{"compound": "C7H8ClNO6", "space_group": "P-1", "method": "r²SCAN+rVV10", "conduction-band effective mass at 3° from the a axis [m₀]": 0.94, "conduction-band effective mass at 5° to the b direction [m₀]": 4.9, "m_e* (2° from c*) [m₀]": 43}